DFT results

O3-NaRhO2 in R-3m by r²SCAN + SOC (remark: The undoped crystal's own electrons and holes change the coefficient by 10 μV/K or more up to 10¹⁸ per cm³ at 900 K, and the second set's often at heavier doping and lower temperature too. Those values hang on the gap, and on giving electrons and holes the same relaxation time. r2SCAN usually makes a gap too narrow. HSE06 gives these bands a gap of 3.22 eV; The holes are so heavy that they may hop rather than move in bands, which the calculation assumes) => undoped a-axis Seebeck coefficient at 900 K -675 μV/K, Seebeck coefficient along c at zero doping and T = 900 K -980 μV/K
monoclinic Ca2Si9B36C in Cm by DFT-r2SCAN => phonon free energy F_ph(50 K) 112 meV/atom, phonon free energy F_ph(100 K) 111 meV/atom, phonon free energy F_ph(200 K) 109 meV/atom, phonon free energy F_ph(298 K) 102 meV/atom, phonon free energy F_ph(600 K) 55 meV/atom, phonon free energy F_ph(1000 K) -56 meV/atom
monoclinic HoWO4Cl in C2/m, n-type carriers by r²SCAN + SOC => S (300 K, doping 1e+18 cm⁻³) -535 μV/K, S (300 K, doping 1e+19 cm⁻³) -338 μV/K, S (300 K, doping 1e+20 cm⁻³) -156 μV/K, S (300 K, doping 1e+21 cm⁻³) -38 μV/K
cubic Sr12Bi4PN3 in Im-3m by r²SCAN+rVV10 (remark: has imaginary modes) => softest phonon mode frequency (negative if unstable) -18 cm⁻¹, highest phonon frequency ω_max 439 cm⁻¹, maximum longitudinal phonon frequency at the Gamma point 430 cm⁻¹
ilmenite cadmium titanium oxide in R-3 by DFT-r2SCAN => mean force-constant self-term for Cd 142 N/m, mean force-constant self-term for Ti 349 N/m, mean force-constant self-term for O 194 N/m
Ca4Hf4O11 in Pm by DFT-r2SCAN => largest linear electro-optic coefficient 8.83 pm/V, maximum n³r 109 pm/V, largest n³r divided by the dielectric constant along the field 3.42 pm/V
HfTiSnO6 in P42nm by DFT-r2SCAN => highest phonon frequency ω_max 789 cm⁻¹, first moment of the normalized phonon density of states 370 cm⁻¹, Debye temperature from the mean phonon frequency 709 K, largest gap in the vibrational density of states (VDOS) 24 cm⁻¹, zero-point energy (ZPE) 68.8 meV/atom, heat capacity per unit mass at constant volume and 298 K 0.384 J/g·K
rhombohedral Cu3VTeS3 in R3m by DFT-r2SCAN => Fröhlich α (electrons) 0.182, polaron binding energy E_pol (electron) 6.6 meV, electron polaron mass 1.8 m₀, hole Fröhlich coupling constant 0.107, binding energy of the hole polaron 3.9 meV, m_pol (holes) 0.69 m₀